{"formula": "Hf4CN3", "sg": "I4/mmm", "case": "at 4 GPa", "xc": "DFT-PBEsol", "electronic density of states near the Fermi level (within about 0.2 eV) [states/eV per atom]": 0.254}
{"formula": "Sn3GeO8", "sg": "C2/m", "case": "-1.6% uniaxial strain along [010]", "xc": "DFT-PBEsol", "lattice constant a [Å]": 9.364, "b-axis lattice constant [Å]": 6.177, "c [Å]": 4.741, "ρ [g cm⁻³]": 6.742, "mean NN distance [Å]": 1.963, "distance from tin to the closest atom in its first coordination shell [Å]": 2.020}